Calculated properties

DD-RSH-CAM predicts that Ba on Li's site in ferroelectric LiNbO3 in R3c has a distance from the Ba atom to its nearest neighbour, O (charge +1) of 2.38 Å, a displacement of the Ba atom from the lattice site (charge +1) of 0.53 Å, a distance from the Ba atom to its nearest neighbour, O (charge 0) of 2.38 Å and a displacement of the Ba atom from the lattice site (charge 0) of 0.57 Å.